First-principles data

[DFT-PBEsol] NaCl-type strontium telluride: lattice constant a = 6.615 Å, mass density = 4.939 g/cm^3, mean nearest-neighbor separation = 3.307 Å, average distance d_avg from Te to the 6 nearest atoms = 3.307 Å; vs measured: a = 6.66 Å (cF8), density 4.83 g/cm³ (rock-salt)